compound & case & functional & remark & result \\
\hline
RuCp2 adsorbed on GaN(0001), with NH2 on three in four of the top Ga atoms and NH3 on the rest & not dissociated, surface concentration 0.95E14 cm-2 & r2SCAN+rVV10 & the slab has an unscreened polarization field & shortest nonbonded distance from adsorbate H to surface N 2.60 Å \\
MgCp2 adsorbed on AlN(0001), with NH2 on three in four of the top Al atoms and NH3 on the rest & not dissociated, surface concentration 1.00E14 cm-2 & r2SCAN+rVV10 & the slab has an unscreened polarization field & shortest nonbonded distance from adsorbate H to surface N 2.62 Å; largest change in Mg-C bond length on adsorption 0.013 Å \\